DFT (PBEsol) gives Co5Ni in P2/m, no. 10 a minimum first-shell coordination distance d_min of Co of 2.432 Å and a distance from cobalt to the furthest atom in its first coordination sphere of 2.461 Å.
DFT (PBEsol) gives CoNiGeSi in P21 a minimum first-shell coordination distance d_min of Co of 2.300 Å and a distance from cobalt to the furthest atom in its first coordination sphere of 2.840 Å.
DFT (PBE) gives Co4GeSi3 in P2_1, no. 4 a minimum first-shell coordination distance d_min of Co of 2.312 Å and a distance from cobalt to the furthest atom in its first coordination sphere of 2.818 Å.
DFT (PBEsol) predicts that CoAg2Cu in P2/m has a minimum first-shell coordination distance d_min of Co of 2.663 Å and a distance from cobalt to the furthest atom in its first coordination sphere of 2.731 Å.
DFT (PBEsol) predicts that Co3Pd in C2/m has a minimum first-shell coordination distance d_min of Co of 2.396 Å and a distance from cobalt to the furthest atom in its first coordination sphere of 2.707 Å.
DFT (PBE) gives CoCrSi2 in P2_1, no. 4 a minimum first-shell coordination distance d_min of Co of 2.273 Å and a distance from cobalt to the furthest atom in its first coordination sphere of 2.868 Å.